Simulation summary

Within r2SCAN+rVV10, RbLiCu₂Cl₄ (I222) is found to have a number of electrons in occupied 4p states per Rb atom of 6.0, a rubidium 4p band centre (filled states only, valence band top at zero) of -10.64 eV, a number of electrons in occupied 3d states per Cu atom of 9.8, a copper 3d band centre (filled states only, valence band top at zero) of -1.36 eV, a number of electrons in occupied 3p states per Cl atom of 5.7 and a chlorine 3p band centre (filled states only, valence band top at zero) of -4.01 eV. Within r²SCAN, Sc₃Ru₃SiP₂ (P-62m) is found to have a number of electrons in occupied 3p states per P atom of 3.9 and a P 3p-band center vs. EF (occupied states) of -4.19 eV. Within r2SCAN+rVV10, Ce₂SeCl₂ (R-3m) is found to have a number of electrons in occupied 3p states per Cl atom of 5.4 and a Cl 3p-band center vs. EF (occupied states) of -5.76 eV. AgZn2Ga (R3m) was studied in r²SCAN, where its number of electrons in occupied 4p states per Ga atom equals 2.6 and its Ga 4p-band center vs. EF (occupied states) equals -4.39 eV. LaIr₂GaSn (P4/nmm) was studied in r²SCAN, where its number of electrons in occupied 4s states per Ga atom equals 1.1, its Ga 4s-band center vs. EF (occupied states) equals -6.82 eV, its number of electrons in occupied 4p states per Ga atom equals 2.0, its Ga 4p-band center vs. EF (occupied states) equals -3.42 eV, its number of electrons in occupied 5s states per Sn atom equals 1.3 and its Sn 5s-band center vs. EF (occupied states) equals -8.29 eV. Within r²SCAN, NaTlW2O8 (P2/c) is found to have a number of electrons in occupied 6s states per Tl atom of 0.7, a thallium 6s band centre (filled states only, valence band top at zero) of -5.30 eV, a number of electrons in occupied 6p states per Tl atom of 0.7, a thallium 6p band centre (filled states only, valence band top at zero) of -3.35 eV, a number of electrons in occupied 5d states per W atom of 3.1 and a tungsten 5d band centre (filled states only, valence band top at zero) of -3.80 eV. Within r2SCAN+U+rVV10, ScCrO₂Cl₂ (Pmm2) is found to have a number of electrons in occupied 3d states per Sc atom of 1.2, a scandium 3d band centre (filled states only, valence band top at zero) of -3.56 eV, a number of electrons in occupied 3d states per Cr atom of 4.1, a chromium 3d band centre (filled states only, valence band top at zero) of -2.53 eV, a number of electrons in occupied 2p states per O atom of 5.0 and an oxygen 2p band centre (filled states only, valence band top at zero) of -3.61 eV. Within r²SCAN, CaSc3Se4 (P4/mmm) is found to have a number of electrons in occupied 3d states per Sc atom of 1.9, a Sc 3d-band center vs. EF (occupied states) of -3.12 eV, a number of electrons in occupied 4p states per Se atom of 4.9 and a Se 4p-band center vs. EF (occupied states) of -4.98 eV. Within r2SCAN+rVV10, C₉H₁₄N₂O₇ (P2₁) is found to have a number of electrons in occupied 2p states per N atom of 3.7 and a nitrogen 2p band centre (filled states only, valence band top at zero) of -4.65 eV. Within r²SCAN, MnGe₂Te₂F₂ (P-4m2) is found to have a number of electrons in occupied 5s states per Te atom of 1.8, a tellurium 5s band centre (filled states only, valence band top at zero) of -11.38 eV, a number of electrons in occupied 5p states per Te atom of 4.6, a tellurium 5p band centre (filled states only, valence band top at zero) of -2.69 eV, a number of electrons in occupied 2p states per F atom of 5.5 and a fluorine 2p band centre (filled states only, valence band top at zero) of -5.96 eV. Ba₂PuO₅ (C2/c) was studied in r2SCAN+U, where its number of electrons in occupied 5p states per Ba atom equals 5.9, its barium 5p band centre (filled states only, valence band top at zero) equals -11.16 eV, its number of electrons in occupied 6d states per Pu atom equals 1.6, its plutonium 6d band centre (filled states only, valence band top at zero) equals -3.41 eV, its number of electrons in occupied 5f states per Pu atom equals 4.7 and its plutonium 5f band centre (filled states only, valence band top at zero) equals -1.98 eV. Within r²SCAN, Ag₃SeF₂ (Immm) is found to have a number of electrons in occupied 4d states per Ag atom of 9.8, an Ag 4d-band center vs. EF (occupied states) of -3.15 eV, a number of electrons in occupied 4p states per Se atom of 4.6, a Se 4p-band center vs. EF (occupied states) of -3.51 eV, a number of electrons in occupied 2p states per F atom of 5.7 and a F 2p-band center vs. EF (occupied states) of -4.54 eV. SrAuGa2Sn (Imm2) was studied in r²SCAN, where its number of electrons in occupied 5d states per Au atom equals 9.6, its Au 5d-band center vs. EF (occupied states) equals -5.17 eV, its number of electrons in occupied 4s states per Ga atom equals 1.3, its Ga 4s-band center vs. EF (occupied states) equals -6.05 eV, its number of electrons in occupied 4p states per Ga atom equals 2.3 and its Ga 4p-band center vs. EF (occupied states) equals -3.18 eV. Within r²SCAN, MnPd₂O₆ (Pnnm) is found to have a number of electrons in occupied 3d states per Mn atom of 4.8, a manganese 3d band centre (filled states only, valence band top at zero) of -3.68 eV, a number of electrons in occupied 4d states per Pd atom of 7.8, a palladium 4d band centre (filled states only, valence band top at zero) of -4.24 eV, a number of electrons in occupied 2p states per O atom of 4.8 and an oxygen 2p band centre (filled states only, valence band top at zero) of -3.66 eV. Rb₂NaPuBr₅ (Cmc2₁) was studied in r2SCAN+U, where its number of electrons in occupied 4p states per Br atom equals 5.6 and its bromine 4p band centre (filled states only, valence band top at zero) equals -4.82 eV. Within r²SCAN, Hf2TaSn (P4/mmm) is found to have a number of electrons in occupied 5p states per Sn atom of 3.0 and a Sn 5p-band center vs. EF (occupied states) of -3.04 eV. Within r²SCAN, Fe₈Ge₂B₃ (Pmmn) is found to have a number of electrons in occupied 2p states per B atom of 2.8 and a B 2p-band center vs. EF (occupied states) of -5.31 eV. Within r2SCAN+rVV10, Rb₂Y₂PaTe₆ (C2/m) is found to have a number of electrons in occupied 4p states per Rb atom of 6.0, a rubidium 4p band centre (filled states only, valence band top at zero) of -11.92 eV, a number of electrons in occupied 4d states per Y atom of 1.8, a number of electrons in occupied 6d states per Pa atom of 2.5, a number of electrons in occupied 5f states per Pa atom of 1.8 and a protactinium 5f band centre (filled states only, valence band top at zero) of -0.72 eV. La3WO7 (P21/m) was studied in r2SCAN+U, where its number of electrons in occupied 5d states per La atom equals 1.1, its lanthanum 5d band centre (filled states only, valence band top at zero) equals -4.17 eV, its number of electrons in occupied 4f states per La atom equals 0.2, its lanthanum 4f band centre (filled states only, valence band top at zero) equals -3.14 eV, its number of electrons in occupied 5d states per W atom equals 3.2 and its tungsten 5d band centre (filled states only, valence band top at zero) equals -5.10 eV. Within r²SCAN, Li₂PbTiO₄ (Pmn2₁) is found to have a number of electrons in occupied 6s states per Pb atom of 1.7, a lead 6s band centre (filled states only, valence band top at zero) of -5.49 eV, a number of electrons in occupied 6p states per Pb atom of 1.0, a lead 6p band centre (filled states only, valence band top at zero) of -2.93 eV, a number of electrons in occupied 3d states per Ti atom of 2.1 and a titanium 3d band centre (filled states only, valence band top at zero) of -2.80 eV. MgZn₁₀Ga₂ (Fmmm) was studied in r²SCAN, where its number of electrons in occupied 3d states per Zn atom equals 10, its Zn 3d-band center vs. EF (occupied states) equals -7.98 eV, its number of electrons in occupied 4s states per Ga atom equals 1.5, its Ga 4s-band center vs. EF (occupied states) equals -7.02 eV, its number of electrons in occupied 4p states per Ga atom equals 3.3 and its Ga 4p-band center vs. EF (occupied states) equals -4.48 eV. MnPd₈As₂ (Cm) was studied in r²SCAN, where its number of electrons in occupied 3d states per Mn atom equals 5.4, its Mn 3d-band center vs. EF (occupied states) equals -3.13 eV, its number of electrons in occupied 4d states per Pd atom equals 9.3, its Pd 4d-band center vs. EF (occupied states) equals -2.88 eV, its number of electrons in occupied 4s states per As atom equals 1.6 and its As 4s-band center vs. EF (occupied states) equals -12.06 eV. Ag₇Te₃Se (Cm) was studied in r2SCAN+rVV10, where its number of electrons in occupied 4p states per Se atom equals 4.9 and its Se 4p-band center vs. EF (occupied states) equals -3.04 eV. Within r2SCAN+rVV10, BaSnS3 (Cmcm) is found to have a number of electrons in occupied 5p states per Ba atom of 6.0, a barium 5p band centre (filled states only, valence band top at zero) of -12.05 eV, a number of electrons in occupied 5s states per Sn atom of 1.2, a tin 5s band centre (filled states only, valence band top at zero) of -8.02 eV, a number of electrons in occupied 5p states per Sn atom of 2.0 and a number of electrons in occupied 3p states per S atom of 4.9. CuAuO₂ (P6₃/mmc) was studied in r²SCAN, where its number of electrons in occupied 3d states per Cu atom equals 9.0, its Cu 3d-band center vs. EF (occupied states) equals -3.72 eV, its number of electrons in occupied 5d states per Au atom equals 9.3, its Au 5d-band center vs. EF (occupied states) equals -3.90 eV, its number of electrons in occupied 2p states per O atom equals 5.0 and its O 2p-band center vs. EF (occupied states) equals -4.43 eV. Within r²SCAN, ScCrRh₄Ga₂ (P4/mmm) is found to have a number of electrons in occupied 3d states per Sc atom of 1.8, a Sc 3d-band center vs. EF (occupied states) of -3.00 eV, a number of electrons in occupied 3d states per Cr atom of 4.8, a Cr 3d-band center vs. EF (occupied states) of -2.11 eV, a number of electrons in occupied 4d states per Rh atom of 8.4 and a Rh 4d-band center vs. EF (occupied states) of -2.95 eV. Ba₂Ga₂Sn₃ (C2/m) was studied in r²SCAN, where its number of electrons in occupied 5p states per Ba atom equals 6.0, its Ba 5p-band center vs. EF (occupied states) equals -13.90 eV, its number of electrons in occupied 4s states per Ga atom equals 1.2, its Ga 4s-band center vs. EF (occupied states) equals -6.60 eV, its number of electrons in occupied 4p states per Ga atom equals 2.4 and its Ga 4p-band center vs. EF (occupied states) equals -3.26 eV. ZrNiRuZn (Pmmm) was studied in r²SCAN, where its number of electrons in occupied 3d states per Zn atom equals 9.9 and its Zn 3d-band center vs. EF (occupied states) equals -7.43 eV. Within r²SCAN, La2RhGa5 (Cmcm) is found to have a number of electrons in occupied 4s states per Ga atom of 1.1, a Ga 4s-band center vs. EF (occupied states) of -6.53 eV, a number of electrons in occupied 4p states per Ga atom of 2.0 and a Ga 4p-band center vs. EF (occupied states) of -3.17 eV. Within r²SCAN, Ba₆Zn₂Ga (Immm) is found to have a number of electrons in occupied 5p states per Ba atom of 6.0, a Ba 5p-band center vs. EF (occupied states) of -14.44 eV, a number of electrons in occupied 3d states per Zn atom of 10, a Zn 3d-band center vs. EF (occupied states) of -7.27 eV, a number of electrons in occupied 4s states per Ga atom of 1.8 and a Ga 4s-band center vs. EF (occupied states) of -5.37 eV. Y₃PtSn₃ (C2/m) was studied in r²SCAN, where its number of electrons in occupied 4d states per Y atom equals 2.1, its Y 4d-band center vs. EF (occupied states) equals -2.05 eV, its number of electrons in occupied 5d states per Pt atom equals 9.0, its Pt 5d-band center vs. EF (occupied states) equals -3.59 eV, its number of electrons in occupied 5s states per Sn atom equals 1.3 and its Sn 5s-band center vs. EF (occupied states) equals -7.79 eV. Within r2SCAN+rVV10, Sc₃Te₂Se₂ (C2/m) is found to have a number of electrons in occupied 4p states per Se atom of 4.7 and a Se 4p-band center vs. EF (occupied states) of -4.04 eV.